the aqueous equilibrium [Zr(C2H5NO2)(OH)2(H2O)4]²⁺ ⇌ [Zr(C2H4NO2)(OH)2(H2O)3]⁺ + H2O + H⁺, ligand, in any protonation state: glycinate by r²SCAN-D4/SMD//B3LYP-D4 with no outer waters and a literature proton hydration energy (remark: the same calculation in ωB97M-V/SMD missed its lab check; the method's mean absolute error on like measurements is 4.0 log units) => pKa (25 °C) 0.4